Calculated properties

Formula, Space group, Case, Functional, Remark, Result
Pb4ZnCuO6, "C2/m, monoclinic", keeping the Ba4ZnCuO6 lattice, r2SCAN, without LO-TO splitting, highest zone-center phonon frequency 663 cm-1
Te2Se, "R3m, rhombohedral", "-3% biaxial strain parallel to (0001), zero out-of-plane strain", LDA, -, theoretical band gap 0.39 eV
Ca2Li3Ga, "Cm, monoclinic", -, optB88-vdW, -, density of states within about 0.2 eV of the Fermi level 0.596 states/eV per atom
GeBi2S4, "R-3m, rhombohedral", -, rVV10, -, mean electron effective mass 0.22 m_e
Cu3Al2GaS6, C2/m, -, PBEsol, -, formation energy -0.62 eV/atom
Sc6Se3Te2O, "C2/m, monoclinic", -, r²SCAN+D3(BJ), -, volume 20.2 Å³/atom
PdNiAuIn, "Pmmm, orthorhombic", "-3% biaxial strain parallel to (001), zero out-of-plane strain", SevenNet-0 (machine-learned potential), doubtful: it relaxed to a cell whose proportions differ from the given one's by over 8%; without LO-TO splitting, highest zone-center phonon frequency 222 cm-1
Al2NP, R3m, at 2.5 GPa, WC, -, theoretical band gap 0.00 eV
TaV3CN, "Imm2, orthorhombic", keeping the TaMo3CN lattice, HSEsol+SOC, -, theoretical band gap 0.00 eV
BaPd2Zn, "R-3m, rhombohedral", -, SevenNet-l3i5 (machine-learned potential), -, lowest optical phonon at the zone centre (negative if imaginary) 47.19 cm⁻¹
CdGaAsS, "R3m, rhombohedral", -, evGW0@PBEsol, -, theoretical band gap 1.41 eV
RuAlCl6, "R-3m, rhombohedral", uniaxial [0001] strain of +1%, HSE06, not the ground state, net magnetic moment 0.00 μB/atom